Calculated properties

[DFT-r2SCAN] L12 ErPt3: D(EF) with spin-orbit interaction = 0.74 per eV per atom
[r2SCAN+rVV10] Rb2SrBr4 in Pbam, No. 55: electron effective mass mn* (density of states) = 0.41 m_e, effective density of states for electrons at T = 300 K = 6.5e+18 cm^-3, energy separation between the two lowest conduction bands = 0.63 eV, valence-band hole effective mass = 2.6 m_e, hole DOS mass mdh = 2.5 m_e, NV (300 K) = 1e+20 cm^-3
[DFT-r2SCAN] SrCuZn11 in C2/m: g(EF) = 0.31 per eV per atom
[DFT-r2SCAN] Os3AlSi2 in P4/mmm, No. 123: real dielectric function ε1(633 nm) = 3.8, imaginary part of the dielectric function at 633 nm = 2.1
[DFT-r2SCAN] BaNi3Ge2 in C2/m: first-neighbor distance r(Ni–Ge) = 2.28 angstrom, first-neighbor distance r(Ba–Ge) = 3.34 angstrom
[DFT-r2SCAN] Cu4ZnGe in Cmcm, No. 63: 450 nm reflectance = 65 %, 550 nm reflectance = 73 %, 633 nm reflectance = 75 %, 650 nm reflectance = 76 %
[GW (G₀W₀@HSE06)] AgCu2SbS4 in I-42m, No. 121: Z(VBM) = 0.73, Z factor at the conduction band edge = 0.77
[DFT-r2SCAN] Ti4NbN2 in R-3m, No. 166: first-neighbor distance r(Ti–N) = 2.06 angstrom, nearest-neighbour Nb–Nb distance = 2.97 angstrom
[DFT-HSE06] YAg2InO4 in P-3m1, No. 164: calculated bandgap = 2.07 eV
[DFT-r2SCAN] Cs3PrAc2O6 in C2/m, No. 12: first-neighbor distance r(Pr–O) = 2.47 angstrom, first-neighbor distance r(Ac–O) = 2.55 angstrom, first-neighbor distance r(Cs–O) = 3.13 angstrom
[r2SCAN+rVV10] Ta3SeIBr6 in P3m1, No. 156: hole effective mass mh* in the (001) plane = 6.4 m_e, mh* along c = 6.2 m_e
[DFT-r2SCAN] Ag2Rh3O8 in C2/m, No. 12: E_f = -0.61 eV/atom
[DFT-r2SCAN] Th3Al2 in P4/mbm, No. 127: unscreened plasma energy of the conduction electrons = 3.80 eV, minimum Drude plasma frequency over polarization directions = 2.65 eV, lowest volume plasmon energy Ep = 13.75 eV, plasmonic FOM (−Re ε/Im ε) at 633 nm = 0.46, solar absorptivity of the opaque material = 30 %, visible transmittance T_vis at a film thickness of 10 nm = 15 %
[GW (G₀W₀@HSE06)] TlBa2SbO6 in Fm-3m, No. 225: calculated bandgap = 1.74 eV
[DFT-r2SCAN] YSc2RhAl3Si2 in Amm2: unscreened plasma energy of the conduction electrons = 2.74 eV, minimum Drude plasma frequency over polarization directions = 2.60 eV, lowest volume plasmon energy Ep = 15.90 eV, solar absorptivity of the opaque material = 50 %, visible transmittance T_vis at a film thickness of 10 nm = 23 %, hyperbolic window width = 0.00 eV
[DFT-r2SCAN] Ta6NbRu2 in C2/m: ratio of absorption cross-section to particle volume for a small sphere suspended in water at wavelengths of 400 to 700 nm = 11 μm²/μm³, ratio of absorption cross-section to particle volume for a small sphere suspended in water at wavelengths of 700 to 1350 nm = 3.6 μm²/μm³
[r2SCAN+rVV10] C10H8N2O8Se2V2 in P-1, No. 2: hull distance = 292 meV/atom, E_coh = 5.12 eV/atom, ρ = 2.56 g cm⁻³
[DFT-r2SCAN] Ti2Rh2Cu2InAl in P-4m2, No. 115: V/N = 14.6 Å³/atom
[r2SCAN+rVV10] Ag5PdTe6 in C2/m: average Bader volume per Ag atom = 19.7 Å3, average Bader volume per Pd atom = 17.9 Å3, average Bader volume per Te atom = 28.7 Å3
[DFT-r2SCAN] CaY2Si2S8 in Cc, No. 9: energy separation between the two highest valence bands = 0.00 eV
[DFT-r2SCAN] CaAu6Zn6 in P6/mmm, No. 191: ε2^inter(0.5 eV) = 139, ε2^inter(0.75 eV) = 72, ε2^inter(1 eV) = 58, ε2^inter(1.25 eV) = 51, ε2^inter(1.5 eV) = 31, ε2^inter(2 eV) = 16
[r2SCAN+rVV10] SrLa2Se3 in P-3m1, No. 164: g(EF) = 0.39 per eV per atom
[DFT-r2SCAN] Ca2Rh3CuSb4 in P-4m2: average Bader volume per Ca atom = 14.7 Å3, average Bader volume per Rh atom = 22.7 Å3, average Bader volume per Cu atom = 16.2 Å3, average Bader volume per Sb atom = 25.1 Å3
[DFT-r2SCAN] U2As in P2_1/m, No. 11: plasma frequency = 2.08 eV, root-mean-square Fermi velocity = 1.87 ×10⁵ m/s, bulk resistivity × electron mean free path = 23.3 ×10⁻¹⁶ Ω m², smallest principal plasma frequency = 1.50 eV, largest principal plasma frequency = 2.35 eV, resistivity scaling figure of merit ρλ for the best axis = 17.5 ×10⁻¹⁶ Ω m²